{"formula": "monoclinic Ba₂GaSe₃", "sg": "P2₁/m, #11", "xc": "DFT (r2SCAN)", "average volume per atom [Å³/atom]": 36}
{"formula": "tetragonal PtAu₂ZrO₅", "sg": "P4mm, #99", "xc": "DFT (r2SCAN)", "average volume per atom [Å³/atom]": 16}
{"formula": "monoclinic Al₂Ge₃N₄", "sg": "P2₁, #4", "xc": "DFT (r2SCAN)", "average volume per atom [Å³/atom]": 13}
{"formula": "trigonal Y₃B", "sg": "P-31m, #162", "xc": "DFT (r2SCAN)", "average volume per atom [Å³/atom]": 26}
{"formula": "orthorhombic Co₂Si₃", "sg": "Pcca, #54", "xc": "DFT (r2SCAN)", "average volume per atom [Å³/atom]": 12}
{"formula": "monoclinic MgTiNb₂", "sg": "P2₁/m, #11", "xc": "DFT (r2SCAN)", "average volume per atom [Å³/atom]": 19}
{"formula": "BiCoGeO5", "sg": "P21/c", "xc": "r2SCAN+U+rVV10", "average volume per atom [Å³/atom]": 12}
{"formula": "tetragonal Co₄B₂H", "sg": "I-42m, #121", "xc": "DFT (r2SCAN)", "average volume per atom [Å³/atom]": 8}
{"formula": "monoclinic Zr₂SbO₆", "sg": "Cc, #9", "xc": "DFT (r2SCAN)", "average volume per atom [Å³/atom]": 12}
{"formula": "monoclinic LaSnTaO₆", "sg": "P2₁/m, #11", "xc": "r2SCAN+rVV10", "average volume per atom [Å³/atom]": 13}
{"formula": "orthorhombic PdSi₂P₃", "sg": "Imm2, #44", "xc": "DFT (r2SCAN)", "average volume per atom [Å³/atom]": 18}
{"formula": "orthorhombic CaMn₂Co₅", "sg": "Cmcm, #63", "xc": "DFT (r2SCAN)", "average volume per atom [Å³/atom]": 15}
{"formula": "monoclinic PO₂", "sg": "P2₁/m, #11", "xc": "r2SCAN+rVV10", "average volume per atom [Å³/atom]": 13}
{"formula": "orthorhombic VWN₃", "sg": "Pmc2₁, #26", "xc": "DFT (r2SCAN)", "average volume per atom [Å³/atom]": 10}
{"formula": "orthorhombic TlPb₂SbO₄", "sg": "Pmn2₁, #31", "xc": "r2SCAN+rVV10", "average volume per atom [Å³/atom]": 19}
{"formula": "monoclinic Sr₄Sb₂O₉", "sg": "P2₁/c, #14", "xc": "DFT (r2SCAN)", "average volume per atom [Å³/atom]": 14}
{"formula": "Zn3FeO4", "sg": "Pca21", "xc": "r2SCAN+U", "average volume per atom [Å³/atom]": 12}
{"formula": "monoclinic Ba₂SrGe₂", "sg": "P2₁/c, #14", "xc": "DFT (r2SCAN)", "average volume per atom [Å³/atom]": 36}
{"formula": "La15Ni8O32", "sg": "Cm", "xc": "DFT (r2SCAN)", "average volume per atom [Å³/atom]": 13}
{"formula": "tetragonal IrCu₂Ag", "sg": "P4/nmm, #129", "xc": "DFT (r2SCAN)", "average volume per atom [Å³/atom]": 14}
{"formula": "Fe3Co2Si2", "sg": "P-4m2", "xc": "DFT (r2SCAN)", "average volume per atom [Å³/atom]": 12}
{"formula": "GaC", "sg": "P-3m1", "xc": "r2SCAN+rVV10", "average volume per atom [Å³/atom]": 12}
{"formula": "tetragonal Ag₂BiGeO₅", "sg": "P4/nmm, #129", "xc": "r2SCAN+rVV10", "average volume per atom [Å³/atom]": 15}
{"formula": "monoclinic CoPt₂Te₄", "sg": "C2/m, #12", "case": "no spin", "xc": "r2SCAN+rVV10", "average volume per atom [Å³/atom]": 23}